- a-In–Ga–Zn–O with cation ratio In:Ga:Zn = 3:1:1, In atom (bonded to 5 O; 2.74 Å from the defect) at interstitial H (charge -1; as a hydroxyl; nearest metals In at 2.5 Å, Zn at 2.7 Å, In at 2.7 Å, In at 2.8 Å and Zn at 3.1 Å): r²SCAN (remark: not checked against measurements; a learned potential made the glass; it may ionize in a larger cell; metals trap two of the electrons, and in HSE06 such forms are almost never as stable as charge +1; without the cell's charged background, about 0.2 eV higher per unit of positive charge; with the core hole its sign may differ) initial-state contribution to the In 1s binding energy shift from the average over In atoms in the defect-free film -0.11 eV, initial-state In 1s core-level binding energy shift relative to the same atom in the defect-free structure -0.08 eV
- Ru(0001) (clean surface), Ru atom (in C10H9Ru; bonded to 8 C, and to 3 Ru of the surface) of reacted RuCp2 (split into C10H9Ru (on Ru) and H (on Ru)), adsorbate coverage of 0.99 per nm²: RPBE ΔSCF on r2SCAN+rVV10 geometries (remark: its lab check passed, but had no case like this; other products may be lower; less sure for a transition metal in a compound) Ru 3d5/2 XPS peak position on a Fermi-referenced binding-energy scale calibrated with one measured line 280.07 eV, Ru 3d5/2 binding energy shift relative to the substrate peak 0.07 eV
- α-cristobalite SiO2(101) surface with 4.9 single silanol groups per nm², C atom (in C3H10N, which has no bond to the surface; bonded to 3 H and N) of reacted HNEtMe (turned into C3H10N (with H from the slab, with no bond to the surface)), adsorbate coverage of 0.61 per nm²: r2SCAN ΔSCF on r2SCAN+rVV10 geometries (remark: not checked against measurements; other products may be lower) core-level C 1s binding-energy shift (relative to C bonded to 3 H and N in gaseous HNEtMe) 1.14 eV, initial-state part of the C 1s shift (relative to C bonded to 3 H and N in gaseous HNEtMe) 1.75 eV, final-state (screening) part of the C 1s shift (relative to C bonded to 3 H and N in gaseous HNEtMe) -0.61 eV
- an isolated pair of neutral Mo and Au atoms, lowest electronic state found, relative to the separate atoms: scalar-relativistic ωB97M-V (remark: not checked against measurements) interaction energy at a separation of 0.8 Å 703.9 eV, interaction energy at a separation of 0.9 Å 422.0 eV, interaction energy at a separation of 1 Å 258.5 eV, interaction energy at a separation of 1.1 Å 161.2 eV, interaction energy at a separation of 1.2 Å 102.1 eV, interaction energy at a separation of 1.3 Å 65.44 eV